DFT results

Calculations on Mg3ZnTe4 (space group I-42m) with HSE06 yield a theoretical energy band gap of 3.0 eV.